First-principles data

HSE06 run on La3RuSn (#221), at 2 GPa finished: calculated bandgap energy = 0.00 eV
rVV10 run on C6H11NO2 (#33), at 2 GPa finished: calculated bandgap energy = 4.53 eV
GW (G0W0 from r²SCAN) run on Cd6S2Se3Te (#8), +0.8% biaxial strain in the (001) plane finished: calculated min. direct gap = 1.309 eV
HSE06 run on Mn5B2 (C2/c) (remark: doubtful) finished: formation enthalpy = 0.10 eV atom⁻¹
LDA run on C4H10Se (#4), at 4 GPa finished: average electron effective mass = 0.85 m0
optPBE-vdW run on Mn2Co3Ni5 (#123) (remark: doubtful: it includes the strain energy of another functional's geometry) finished: formation enthalpy = 0.05 eV atom⁻¹
MS-B86bl run on Ti3IrPd2Ge2Si (#38) finished: calculated bandgap energy = 0.00 eV
MS0 run on Ga4AlP3As2 (#44) finished: formation enthalpy = -0.48 eV atom⁻¹
BEEF-vdW run on Zr2IrCo (#166) finished: electronic density of states near the Fermi level (within about 0.4 eV) = 0.716 states/eV per atom, maximum local spin moment = 1.211 μB
rVV10 run on In3Se4 (R-3m), -3.6% uniaxial strain along [1-100], other dimensions held finished: electronic density of states near the Fermi level (within about 0.2 eV) = 0.186 states/eV per atom, strain-induced change in total energy = 9.597 meV/atom, σ_uniaxial (tensile > 0) = -3.355 GPa
LDA run on CsY2F7 (#65) finished: V/N = 16.5 Å^3/atom
rev-vdW-DF2 run on Pb3SiC6 (#160) finished: formation enthalpy = 1.46 eV atom⁻¹